Computed values

- K2CeBr4F2 (C2/m): r2SCAN+rVV10 shifted to the HSE06 gap n_∞ 1.82, ε_∞ 3.32, n at 589 nm 1.95, Δn (long-wavelength limit) 0.201, 589 nm birefringence 0.311, direct absorption onset at α = 1 μm⁻¹ 2.46 eV
- cesium silver vanadium chloride Cs2AgVCl6 (C2/m): r2SCAN+U+rVV10 shifted to the HSE06 gap n_∞ 1.81, ε_∞ 3.26, n at 589 nm 1.86, Δn (long-wavelength limit) 0.053, 589 nm birefringence 0.097, direct absorption onset at α = 1 μm⁻¹ 2.58 eV
- MoO(SO4) (P-1): r2SCAN+U shifted to the HSE06 gap n_∞ 2.26, ε_∞ 5.13, Δn (long-wavelength limit) 1.141, 589 nm birefringence 0.760, direct absorption onset at α = 1 μm⁻¹ 1.80 eV, calculated offset of the absorption onset above the band gap 0.00 eV
- AgSbSiO5 (Pnna): r2SCAN shifted to the HSE06 gap n_∞ 1.76, ε_∞ 3.11, n at 589 nm 1.79, Δn (long-wavelength limit) 0.029, 589 nm birefringence 0.031, V_d 45
- cesium lutetium niobium chloride CsLuNb6Cl18 (P-31c): r2SCAN shifted to the HSE06 gap n_∞ 2.49, ε_∞ 6.20, n at 589 nm 1.97, Δn (long-wavelength limit) 0.041, 589 nm birefringence 0.009, direct absorption onset at α = 1 μm⁻¹ 1.46 eV
- Rb2Mg2HF5 (P4/mmm): r2SCAN shifted to the HSE06 gap n_∞ 1.51, ε_∞ 2.27, n at 589 nm 1.52, Δn (long-wavelength limit) 0.011, 589 nm birefringence 0.012, V_d 76
- cesium aluminum sulfide Cs4Al2S5 (P-1): r2SCAN+rVV10 shifted to the HSE06 gap n_∞ 1.93, ε_∞ 3.71, n at 589 nm 1.98, Δn (long-wavelength limit) 0.052, 589 nm birefringence 0.060, V_d 24
- neodymium tantalum oxide Nd3TaO7 (Cmcm): r2SCAN shifted to the HSE06 gap n_∞ 2.05, ε_∞ 4.18, n at 589 nm 2.09, Δn (long-wavelength limit) 0.023, 589 nm birefringence 0.025, V_d 37
- C13H10Cl2N2O (C2/c): r2SCAN+rVV10 shifted to the HSE06 gap n_∞ 1.81, ε_∞ 3.28, n at 589 nm 1.86, Δn (long-wavelength limit) 0.341, 589 nm birefringence 0.390, V_d 21
- gallium molybdenum oxide GaMoO4 (I4_1md): r2SCAN+U shifted to the HSE06 gap n_∞ 2.42, ε_∞ 5.86, n at 589 nm 2.60, Δn (long-wavelength limit) 0.041, 589 nm birefringence 0.083, direct absorption onset at α = 1 μm⁻¹ 2.48 eV
- rock-salt AgCl: r2SCAN shifted to the HSE06 gap n_∞ 2.07, ε_∞ 4.28, n at 589 nm 2.13, direct absorption onset at α = 1 μm⁻¹ 4.53 eV, calculated offset of the absorption onset above the band gap 2.12 eV, direct absorption onset at α = 10 μm⁻¹ 4.55 eV [expt.: refractive index 2.06 (halite structure, at 589 nm), electronic permittivity 4 (table mostly at 300 K)]
- C16H14CuIN2S3 (P-1): r2SCAN+rVV10 shifted to the HSE06 gap n_∞ 1.91, ε_∞ 3.64, n at 589 nm 1.98, Δn (long-wavelength limit) 0.182, 589 nm birefringence 0.236, V_d 14
- Na3As (Fm-3m): r2SCAN shifted to the HSE06 gap n_∞ 2.82, ε_∞ 7.95, n at 589 nm 3.20, direct absorption onset at α = 1 μm⁻¹ 0.92 eV, calculated offset of the absorption onset above the band gap 0.05 eV, direct absorption onset at α = 10 μm⁻¹ 2.37 eV
- rubidium cerium tin bromide RbCeSn2Br8 (P-1): r2SCAN+U shifted to the HSE06 gap n_∞ 1.84, ε_∞ 3.39, n at 589 nm 1.89, Δn (long-wavelength limit) 0.072, 589 nm birefringence 0.084, V_d 25
- barium hafnium nitride BaHf4N6 (Cmcm): r2SCAN shifted to the HSE06 gap n_∞ 2.84, ε_∞ 8.07, n at 589 nm 3.08, Δn (long-wavelength limit) 0.177, 589 nm birefringence 0.265, direct absorption onset at α = 1 μm⁻¹ 1.43 eV
- cesium aluminum bromide CsAlBr4 (Pnma): r2SCAN+rVV10 shifted to the HSE06 gap n_∞ 1.71, ε_∞ 2.92, n at 589 nm 1.74, Δn (long-wavelength limit) 0.011, 589 nm birefringence 0.012, V_d 38